crystal & space group & case & functional & result \\
\hline
Ni3AuSn2Sb & Cm & +3% biaxial strain in the (001) plane & hybrid DFT (HSE06) & DOS within ~0.2 eV of E$_{F}$ 0.348 states/eV per atom \\
C$_{6}$H$_{18}$BGaO & #14 & at 0.5 gigapascals & HSE06+D3 & longest O bond length in the first coordination shell 1.449 Å; relative volume change -4.389 % \\